Simulation summary

DFT (r2SCAN) gives Mg2AlSi2 in #2 a field gradient Vzz (Al) of -1.06 ×10²¹ V/m², a field gradient's asymmetry (Al) of 0.53, a quadrupole coupling size (Al) of 3.76 MHz and a highest NQR line (Al) of 1.07 MHz.

r2SCAN+rVV10 gives ordered SnSe1.5S0.5 in #2 a field gradient Vzz (S) of -6.00 ×10²¹ V/m², a field gradient's asymmetry (S) of 0.02, a quadrupole coupling size (S) of 10.1 MHz and a highest NQR line (S) of 5.03 MHz.

r2SCAN+rVV10 predicts that Np(HPO3)2 in C2/m has a field gradient Vzz (H) of 1.72 ×10²¹ V/m², a field gradient's asymmetry (H) of 0.00, a quadrupole coupling size (H) of 0.119 MHz, a highest NQR line (H) of 0.089 MHz, a field gradient Vzz (P) of -2.63 ×10²¹ V/m² and a field gradient's asymmetry (P) of 0.02.

r2SCAN+rVV10 predicts that RbKAs2P in #69 has a field gradient Vzz (P) of -7.03 ×10²¹ V/m² and a field gradient's asymmetry (P) of 0.83.

DFT (r2SCAN) gives LuMn6Ge6 in #191 a field gradient Vzz (Lu) of -3.00 ×10²¹ V/m², a field gradient's asymmetry (Lu) of 0.00, a quadrupole coupling size (Lu) of 253 MHz, a highest NQR line (Lu) of 54.2 MHz, a field gradient Vzz (Mn) of -4.51 ×10²¹ V/m² and a field gradient's asymmetry (Mn) of 0.70.

r2SCAN+rVV10 gives C12H8Br2CoN4 in #58 a field gradient Vzz (Co) of 10.9 ×10²¹ V/m², a field gradient's asymmetry (Co) of 0.93, a quadrupole coupling size (Co) of 110 MHz, a highest NQR line (Co) of 21.5 MHz, a field gradient Vzz (Br) of -15.8 ×10²¹ V/m² and a field gradient's asymmetry (Br) of 0.15.

DFT (r2SCAN) predicts that YScZn in Pnma has a field gradient Vzz (Zn) of -2.12 ×10²¹ V/m², a field gradient's asymmetry (Zn) of 0.91, a quadrupole coupling size (Zn) of 6.25 MHz and a highest NQR line (Zn) of 1.68 MHz.

r2SCAN+U predicts that Cs2UF6 in #164 has a field gradient Vzz (Cs) of -3.79 ×10²¹ V/m², a field gradient's asymmetry (Cs) of 0.00, a quadrupole coupling size (Cs) of 0.314 MHz, a highest NQR line (Cs) of 0.067 MHz, a field gradient Vzz (F) of 1.70 ×10²¹ V/m² and a field gradient's asymmetry (F) of 0.05.

r2SCAN+U predicts that Na3NiO3 in P-1 has a field gradient Vzz (Ni) of -5.89 ×10²¹ V/m², a field gradient's asymmetry (Ni) of 0.92, a quadrupole coupling size (Ni) of 23.1 MHz and a highest NQR line (Ni) of 13.1 MHz.

r2SCAN+rVV10 predicts that AuAsO2 in C2 has a field gradient Vzz (As) of -24.9 ×10²¹ V/m², a field gradient's asymmetry (As) of 0.38, a quadrupole coupling size (As) of 187 MHz and a highest NQR line (As) of 95.7 MHz.

r2SCAN+U predicts that CuCdF4 in #140 has a field gradient Vzz (F) of 7.31 ×10²¹ V/m² and a field gradient's asymmetry (F) of 0.92.

DFT (r2SCAN) predicts that Y4Rh2CuGa in P4/mmm has a field gradient Vzz (Y) of -0.28 ×10²¹ V/m², a field gradient's asymmetry (Y) of 1, a field gradient Vzz (Cu) of 0.11 ×10²¹ V/m², a field gradient's asymmetry (Cu) of 0.00, a quadrupole coupling size (Cu) of 0.575 MHz and a highest NQR line (Cu) of 0.287 MHz.

DFT (r2SCAN) predicts that BaPd2Ga2Al in #63 has a field gradient Vzz (Ba) of -11.3 ×10²¹ V/m², a field gradient's asymmetry (Ba) of 0.53, a quadrupole coupling size (Ba) of 64.5 MHz, a highest NQR line (Ba) of 33.8 MHz, a field gradient Vzz (Pd) of -5.03 ×10²¹ V/m² and a field gradient's asymmetry (Pd) of 0.09.

DFT (r2SCAN) predicts that Cs4Zn2PbSn in #38 has a field gradient Vzz (Zn) of -12.3 ×10²¹ V/m², a field gradient's asymmetry (Zn) of 0.39, a quadrupole coupling size (Zn) of 36.4 MHz, a highest NQR line (Zn) of 10.6 MHz, a field gradient Vzz (Pb) of 7.46 ×10²¹ V/m² and a field gradient's asymmetry (Pb) of 0.55.

DFT (r2SCAN) predicts that La2Ag3In in Fmmm has a field gradient Vzz (In) of 16.7 ×10²¹ V/m², a field gradient's asymmetry (In) of 0.16, a quadrupole coupling size (In) of 311 MHz and a highest NQR line (In) of 51.7 MHz.

r2SCAN+rVV10 predicts that NH4BAsO4F in #9 has a field gradient Vzz (N) of 0.49 ×10²¹ V/m², a field gradient's asymmetry (N) of 0.96, a quadrupole coupling size (N) of 0.242 MHz, a highest NQR line (N) of 0.240 MHz, a field gradient Vzz (B) of 0.076 ×10²¹ V/m² and a field gradient's asymmetry (B) of 0.97.